First-principles data

With HSE06 hybrid DFT, we obtain for a vanadium-on-silicon substitution in 3C-SiC (lowest-energy configuration for each charge state) (remark: not checked against measurements) an isotropic principal value of the elastic dipole (positive if it expands the crystal) (charge -1, Fermi level at the valence band top) of 9.1 eV.
Calculations on Re2 cluster adsorbed on the clean (-111) surface of monoclinic HfO₂ (unreacted on the surface) with r²SCAN+rVV10 (remark: this method missed its lab check; rests on an intact structure that is metastable against reacting with the surface; the heaped form may be barely stable, or a saddle) yield an energy of the heaped or upright form less the flat-lying form of 0.96 eV.